Calculated properties

With LDA, we obtain for InGaAl2Se6 (space group Cm) (+1.2% biaxial strain in the (001) plane) an energy relative to the unstrained cell of 1.670 meV/atom and a mean in-plane stress, positive in tension of 0.917 GPa.